FeNi (space group C2), (100) surface, 8.1 Å thick
functional: PET-OMat-S (machine-learned potential)
surface energy: 2.02 J/m²

ordered MoSe0.5Te1.5 (space group P3m1), neutral selenium on the tellurium site (Se_Te) (site 1 of 3), 24-atom host supercell, chemical potentials taken from the elemental phases
functional: r²SCAN+rVV10
formation energy: -0.65 eV